Computed values

isolated neutral Ni–Ga atom pair, lowest-energy state found, zero impact parameter, as a function of c.m. collision energy
functional: scalar-relativistic ωB97M-V
remark: not checked against measurements
closest-approach distance at 1000 eV: 0.546 Å
closest-approach distance at 3000 eV: 0.3862 Å

bare Rh(111) surface, C atom (bonded to 3 H and C) of intact adsorbed EtCOOH, 1.01 nm⁻² coverage
functional: r2SCAN ΔSCF on r2SCAN+rVV10 geometries
remark: not checked against measurements
initial-state part of the C 1s shift (relative to C bonded to 3 H and C in gaseous EtCOOH, after adding the adsorbate-free surface's work function): 0.99 eV

amorphous SiO₂ with 4.1 OH/nm², reaction O-H* + MoOF4 → O-MoOF3* + HF at a full inhibitor layer of acetic acid (bound by AcOH + OH* → C2H3O2* + H2O; 3.4 per nm²), 1.45 nm² supercell, gas pressure 10 Pa
functional: transition-state theory on ωB97M-V//r2SCAN+rVV10
remark: not checked against measurements; one patch of a glass that a learned potential made; the slab has a lower form; with estimated vibrations
log10 of the first-order rate constant for reaction of the adsorbed species, in s⁻¹, at 400 °C: -1.0

aqueous cleavage of the Si-H bond of Si(SiH3)(NH2)(OH)-H (a cluster model of silicon with nitrogen) by OH⁻, with 3 extra explicit water molecules and 1 M etchant, via an associative route
functional: ωB97M-V/C-PCM//B3LYP-D4
remark: this method missed its lab check; the change with temperature is unreliable
log10 of the per-bond transition state theory rate in s⁻¹ at 80 °C in 1 M etchant: 5.7